{"formula": "isolated neutral Ne–Sn atom pair", "case": "lowest-energy state found, with respect to the isolated atoms", "xc": "scalar-relativistic r²SCAN", "remark": "not checked against measurements", "energy relative to the separated atoms at R = 0.5 Å [eV]": 987.5, "energy relative to the separated atoms at R = 0.6 Å [eV]": 558.5, "energy relative to the separated atoms at R = 0.7 Å [eV]": 337.1, "energy relative to the separated atoms at R = 0.8 Å [eV]": 215.2, "energy relative to the separated atoms at R = 0.9 Å [eV]": 140.5, "energy relative to the separated atoms at R = 1 Å [eV]": 88.76}
{"formula": "amorphous Al₂O₃ surface with an OH density of 7.2 nm⁻²", "case": "reaction O-H* + WF6 → O-WF5* + HF, 1.11 nm² surface unit cell, gas-phase pressure of 10 Pa", "xc": "transition-state theory on ωB97M-V//r²SCAN+rVV10", "remark": "r2SCAN+rVV10 missed its lab check on sticking probabilities; a higher saddle may lie on the way; one patch of a glass that a learned potential made; other bonds change too; the slab has a lower form", "decadic logarithm of the reverse reaction rate constant, k in s⁻¹, at 250 °C": 8.4, "log10 of the reaction probability at 250 °C": -0.1}